Simulation summary

Calculations on the (0001) rhombohedral BPd6Y2 surface (R-3m) (4.6 Å thick film) with HSE12s yield a calculated band gap of 0.0 eV. With HSE06, we obtain for the (11-20) trigonal AsB4P3 surface (P3m1) (8.1 Å thick film) a surface energy per unit area of 1.6 J m-2. Calculations on a sheet of OsO2Cl2 with r2SCAN (remark: doubtful: the cells may be in different spin or electronic states, so their differences needn't come from the stated change) yield a WF of 7.3 eV. Calculations on YCuBC (P4/nmm) with PBEsol yield a bulk modulus of 149 GPa. Calculations on Bi substituting for Sb in U3Pd3Sb4 (I-43d) (1 in 16) with LDA yield a total magnetic moment per cell of 24 μB and a maximum atom-resolved spin moment of 1.919 μB. With PBEsol, we obtain for neutral interstitial As in monoclinic AsB6P5 (Cm) (24-atom cell, μi = μi(pure element)) an E_form of 8.3 eV. Calculations on Al substituting for Sn (site 3 of 8) in Sn8Ge7Si (P1) (1 in 16) with PBEsol yield a substitutional energy of 0.0 eV. With PBEsol, we obtain for monoclinic F8FeSb2 (C2/m) a maximum atom-resolved spin moment of 3.495 μB. With HSE06, we obtain for triclinic Ag12Au4FeMn (P-1) (remark: doubtful: it includes the strain energy of another functional's geometry) an E_f of 0.0 eV per atom. Calculations on the (11-20) surface of MgCdTe2 (R3m) (6.9 Å film) with HSE06 yield an avg. NN distance rNN of 2.762 angstrom, a film thickness (nucleus to nucleus) of 5.005 angstrom and a shortest interatomic distance of 2.724 angstrom. Calculations on In substituting for Si (site 4 of 7) in trigonal C7GeSi7Sn (P3m1) (substituted fraction x = 1/21) with r2SCAN yield a density of states within about 0.4 eV of the Fermi energy of 0.062 states/eV per atom. Calculations on rhombohedral BiKTe2 (R-3m) with HSE06 yield a calculated band gap of 1.6 eV. Calculations on YTaIr2Sb2 (Pmn21) with LDA (remark: doubtful: it includes the strain energy of another functional's geometry) yield an E_f of -0.7 eV per atom. With HSE06, we obtain for Lu2Te3 (R-3) a volume per atom of 34 Å³ per atom. Calculations on the (10-10) hexagonal Co3GaSc2 surface (P63/mmc) (4.3 Å thick film) with r2SCAN+rVV10 yield a calculated band gap of 0.0 eV. Calculations on tetragonal Br4CsInK2 (I4/mmm) with r2SCAN-L yield an electron effective mass m* of 0.54 m₀. Calculations on a slab cut parallel to the (110) plane of indium phosphide (ca. 10 Å thick) with HSE06 yield an EA of 3.9 eV. Calculations on neutral antisite Sn on the Hf sublattice in orthorhombic HfS2SnTe2 (Imma) (24-atom cell, μi = μi(pure element)) with MS2 (remark: doubtful: it includes the strain energy of another functional's geometry) yield an E_form of 2.7 eV. With r2SCAN0, we obtain for monoclinic Cs2Sb2Sn (C2/c) a calculated largest energy gap near the Fermi level of 2.049 eV and a calculated ε(lowest unoccupied) − ε(highest occupied) of 2.049 eV. Calculations on V substituting for Pt (next to 3 Se and 3 Te) in a sheet of Pt3Se4Te2 (1 in 9) with PBEsol (remark: doubtful) yield an IP of 4.7 eV. With r2SCAN+rVV10, we obtain for a neutral missing Te atom (site 1 of 4) in monoclinic Ge3SeSn2Te4 (Cm) (30-atom cell, μi = μi(pure element)) an E_form of 2.8 eV. With LDA, we obtain for orthorhombic Li2Se3Si (Cmc21) an electron effective mass m* of 0.49 m₀. Calculations on tetragonal Cr3N4Nb4W (P4mm) with r2SCAN+rVV10 yield a density of states within about 0.4 eV of the Fermi energy of 0.337 states/eV per atom. With PBEsol, we obtain for cubic platinum(II,IV) oxide (Pm-3n) an E_f of -0.5 eV per atom. When Pt3O4 (phase not stated) is measured, the formation enthalpy is -39 kcal/mol (298 K).